DFT results

Lu2WO6 in P212121 was studied in r2SCAN, where its static dielectric constant equals 18.1.
Bi2SeS2 in R-3m was studied in r²SCAN+rVV10, where its nearest neighbours (Bi–S) equals 2.73 Å and its nearest neighbours (Bi–Se) equals 3.07 Å.
orthorhombic potassium thioantimonate was studied in r2SCAN, where its band gap's slope at 300 K (by vibrations at a fixed lattice) equals -1.43 meV/K, its band gap's zero point shift (by vibrations at a fixed lattice) equals -306 meV and its band gap's shift at 300 K (by vibrations at a fixed lattice) equals -589 meV.
Within r2SCAN, BaGe7P12 in R-3 (temp. 600 K) is found to have a lattice thermal conductivity within one 100 nm grain (a) of 1.5 W/(m K), a lattice thermal conductivity within one 100 nm grain (b) of 1.5 W/(m K) and a lattice thermal conductivity within one 100 nm grain (c) of 1.2 W/(m K).
Ga7AlAs8 in F-43m was studied in r2SCAN (remark: signs depend on the cell's orientation), where its second-harmonic coefficient (d14) equals -94.7 pm/V.
Within r²SCAN + spin-orbit coupling, LiTbGe in P-62m (remark: The undoped crystal's own electrons and holes change the coefficient by 10 μV/K or more up to 10²⁰ per cm³ at 300 K, up to 10²⁰ at 600 K and up to 10²¹ at 900 K, and the second set's often at heavier doping and lower temperature too. Those values, of which some even have their sign reversed, hang on the overlap, and on giving electrons and holes the same relaxation time. r2SCAN can close a real gap. In the DFT code and without spin-orbit coupling, HSE06 gives these bands no gap) is found to have a undoped conductivity over relaxation time (a, 300 K) of 4.3 ×10¹⁸ per Ω m s, a undoped conductivity over relaxation time (a, 600 K) of 6.4 ×10¹⁸ per Ω m s, a undoped conductivity over relaxation time (a, 900 K) of 8.5 ×10¹⁸ per Ω m s, a undoped conductivity over relaxation time (c, 300 K) of 21 ×10¹⁸ per Ω m s, a undoped conductivity over relaxation time (c, 600 K) of 33 ×10¹⁸ per Ω m s and a undoped conductivity over relaxation time (c, 900 K) of 46 ×10¹⁸ per Ω m s.
Within r²SCAN+rVV10 and r²SCAN, ZnGa2Te2Se2 in C2 (remark: signs depend on the cell's orientation) is found to have a piezoelectric stress coefficient (e14) of 0.03 C/m², a piezoelectric stress coefficient (e16) of -0.11 C/m², a piezoelectric stress coefficient (e21) of -0.06 C/m², a piezoelectric stress coefficient (e22) of -0.02 C/m², a piezoelectric stress coefficient (e23) of 0.08 C/m² and a piezoelectric stress coefficient (e25) of 0.02 C/m².
Within r2SCAN, BaPdO3 in P63mc is found to have an elastic constant (C11) of 125 GPa, an elastic constant (C12) of 44.0 GPa, an elastic constant (C13) of 25.4 GPa, an elastic constant (C33) of 196 GPa and an elastic constant (C44) of 9.2 GPa.
Conduction-band electrons in wurtzite boron phosphide in P63mc was studied in HSE06 + spin-orbit coupling, where its Seebeck coefficient at 600 K (doping 1e+18 per cm³) equals -533 μV/K, its Seebeck coefficient at 600 K (doping 1e+19 per cm³) equals -339 μV/K, its Seebeck coefficient at 600 K (doping 1e+20 per cm³) equals -179 μV/K and its Seebeck coefficient at 600 K (doping 1e+21 per cm³) equals -83 μV/K.
Within r²SCAN+U, elpasolite Rb2NaFeF6 (temp. 300 K) is found to have a frequency below which heat is carried in 100 nm grains (50%) of 54 cm-1 and a frequency below which heat is carried in 100 nm grains (90%) of 236 cm-1.
WTeSe in P-6m2 was studied in r²SCAN+rVV10 and r²SCAN, where its mean longitudinal polar phonon equals 26 meV.
Within r²SCAN+U and HSE06, Zr15VO32 in P1 is found to have a strongest infrared line of 399 cm-1, a strongest infrared line's intensity of 4134 km/mol, a total infrared intensity of 61122 km/mol and a highest polar longitudinal frequency of 820 cm-1.
Lu15YO24 in C2 was studied in r2SCAN, where its formation energy equals -3.86 eV/atom.
Holes in CaAuScSe3 in P21/m was studied in r²SCAN + spin-orbit coupling (remark: The undoped crystal's own electrons and holes change the coefficient by 10 μV/K or more up to 10¹⁹ per cm³ at 300 K, up to 10²⁰ at 600 K and up to 10²⁰ at 900 K, and the second set's often at heavier doping and lower temperature too. Those values hang on the gap, and on giving electrons and holes the same relaxation time. r2SCAN usually makes a gap too narrow. HSE06 gives these bands a gap of 0.18 eV), where its Seebeck coefficient at 900 K (doping 1e+18 per cm³) equals 4 μV/K, its Seebeck coefficient at 900 K (doping 1e+19 per cm³) equals 10 μV/K, its Seebeck coefficient at 900 K (doping 1e+20 per cm³) equals 56 μV/K and its Seebeck coefficient at 900 K (doping 1e+21 per cm³) equals 26 μV/K.
Holes in Zn2InSbO6 in R3 was studied in r²SCAN + spin-orbit coupling, where its Seebeck coefficient at 600 K (doping 1e+18 per cm³) equals 843 μV/K, its Seebeck coefficient at 600 K (doping 1e+19 per cm³) equals 645 μV/K, its Seebeck coefficient at 600 K (doping 1e+20 per cm³) equals 447 μV/K and its Seebeck coefficient at 600 K (doping 1e+21 per cm³) equals 251 μV/K.
Within r2SCAN, InGaN2 in Pmc21 is found to have a rms displacement at 298 K (N, a) of 0.069 Å, a rms displacement at 298 K (N, b) of 0.068 Å and a rms displacement at 298 K (N, c) of 0.069 Å.